Simulation summary

| compound | case | functional | remark | result |
|---|---|---|---|---|
| gaseous TiEtCl | name: chloro(ethyl)titanium | binary-encounter-Bethe (BEB) theory on G0W0 levels//ωB97X-D3(BJ) | not checked against measurements | total electron-impact ionization cross section at 8 eV 0.0735 Å²; total electron-impact ionization cross section at 10 eV 0.494 Å²; total electron-impact ionization cross section at 12 eV 1.30 Å²; total electron-impact ionization cross section at 15 eV 3.24 Å²; total electron-impact ionization cross section at 20 eV 6.46 Å²; total electron-impact ionization cross section at 30 eV 10.7 Å² |
| gaseous Si(nPr) | name: propylsilicon | binary-encounter-Bethe (BEB) theory on G0W0 levels//ωB97X-D3(BJ) | not checked against measurements | total electron-impact ionization cross section at 8 eV 0.223 Å²; total electron-impact ionization cross section at 10 eV 0.824 Å²; total electron-impact ionization cross section at 12 eV 1.60 Å²; total electron-impact ionization cross section at 15 eV 3.18 Å²; total electron-impact ionization cross section at 20 eV 6.24 Å²; total electron-impact ionization cross section at 30 eV 10.3 Å² |
| gaseous TiF2(NMe2) | name: (dimethylamido)difluorotitanium | binary-encounter-Bethe (BEB) theory on Hartree-Fock orbitals with an ωB97M-V threshold | not checked against measurements | total electron-impact ionization cross section at 8 eV 0.0103 Å²; total electron-impact ionization cross section at 10 eV 0.145 Å² |
| gaseous Ir(allyl)(CO) | name: (allyl)(carbonyl)iridium | binary-encounter-Bethe (BEB) theory on G0W0 levels//ωB97X-D3(BJ) | not checked against measurements | total electron-impact ionization cross section at 8 eV 0.112 Å²; total electron-impact ionization cross section at 10 eV 1.20 Å²; total electron-impact ionization cross section at 12 eV 2.61 Å²; total electron-impact ionization cross section at 15 eV 4.83 Å²; total electron-impact ionization cross section at 20 eV 8.85 Å²; total electron-impact ionization cross section at 30 eV 14.4 Å² |
| gaseous Cr(CO)4(PMe3) | name: tetracarbonyl(trimethylphosphine)chromium | binary-encounter-Bethe (BEB) theory on Hartree-Fock orbitals with an ωB97M-V threshold | not checked against measurements; its ionization threshold is unsure | total electron-impact ionization cross section at 8 eV 0.126 Å²; total electron-impact ionization cross section at 10 eV 0.684 Å²; total electron-impact ionization cross section at 12 eV 1.42 Å²; total electron-impact ionization cross section at 15 eV 2.75 Å²; total electron-impact ionization cross section at 20 eV 7.02 Å²; total electron-impact ionization cross section at 30 eV 15.1 Å² |
| gaseous InMe2(NMe2) | name: (dimethylamido)dimethylindium | binary-encounter-Bethe (BEB) theory on G0W0 levels//ωB97X-D3(BJ) | not checked against measurements | total electron-impact ionization cross section at 8 eV 0.0469 Å²; total electron-impact ionization cross section at 10 eV 0.529 Å²; total electron-impact ionization cross section at 12 eV 1.43 Å²; total electron-impact ionization cross section at 15 eV 3.43 Å²; total electron-impact ionization cross section at 20 eV 7.89 Å²; total electron-impact ionization cross section at 30 eV 14.2 Å² |
| gaseous La(SiMe3)Cl2 | name: dichloro(trimethylsilyl)lanthanum | binary-encounter-Bethe (BEB) theory on Hartree-Fock orbitals with an ωB97M-V threshold | not checked against measurements | total electron-impact ionization cross section at 8 eV 0.0972 Å²; total electron-impact ionization cross section at 10 eV 0.798 Å²; total electron-impact ionization cross section at 12 eV 1.49 Å²; total electron-impact ionization cross section at 15 eV 4.44 Å²; total electron-impact ionization cross section at 20 eV 9.99 Å²; total electron-impact ionization cross section at 30 eV 17.1 Å² |
| gaseous HfCp(OH) | name: (cyclopentadienyl)(hydroxo)hafnium | binary-encounter-Bethe (BEB) theory on G0W0 levels//ωB97X-D3(BJ) | not checked against measurements; spin-contaminated | total electron-impact ionization cross section at 8 eV 1.12 Å²; total electron-impact ionization cross section at 10 eV 2.38 Å²; total electron-impact ionization cross section at 12 eV 3.84 Å²; total electron-impact ionization cross section at 15 eV 6.33 Å²; total electron-impact ionization cross section at 20 eV 10.4 Å²; total electron-impact ionization cross section at 30 eV 15.8 Å² |
| gaseous MoCl4(thf)2 | name: tetrachlorobis(tetrahydrofuran)molybdenum | binary-encounter-Bethe (BEB) theory on G0W0 levels//ωB97X-D3(BJ) | not checked against measurements | total electron-impact ionization cross section at 8 eV 0.00809 Å²; total electron-impact ionization cross section at 10 eV 0.430 Å²; total electron-impact ionization cross section at 12 eV 2.72 Å²; total electron-impact ionization cross section at 15 eV 8.47 Å²; total electron-impact ionization cross section at 20 eV 18.7 Å²; total electron-impact ionization cross section at 30 eV 33.1 Å² |
| gaseous OsMe | name: methylosmium | binary-encounter-Bethe (BEB) theory on G0W0 levels//ωB97X-D3(BJ) | not checked against measurements | total electron-impact ionization cross section at 8 eV 0.198 Å²; total electron-impact ionization cross section at 10 eV 0.998 Å²; total electron-impact ionization cross section at 12 eV 2.15 Å²; total electron-impact ionization cross section at 15 eV 3.87 Å²; total electron-impact ionization cross section at 20 eV 6.42 Å²; total electron-impact ionization cross section at 30 eV 9.35 Å² |